Computed values

## Cu<sub>3</sub>NbS<sub>2</sub>Te<sub>2</sub> (No. 35)
r2SCAN results
bulk modulus: 39 GPa